We ran hybrid DFT (HSE06) on In2O(PO4) in P-1 and found that its theoretical electronic band gap is 3.34 eV.

We ran G0W0 with spin-orbit coupling on triclinic Rb$_2$SnO$_2$ in P$\bar{1}$, No. 2 and found that its theoretical electronic band gap is 3.21 eV.

When Ti$_2$AlN MAX phase is calculated with r²SCAN+rVV10, the theoretical electronic band gap is 0.00 eV. When it is measured, the band gap is 0 eV (MAX phase, a metal, no gap).

We ran DFT (r2SCAN) on glaserite-type Rb$_3$YV$_2$O$_8$ and found that its theoretical electronic band gap is 3.80 eV.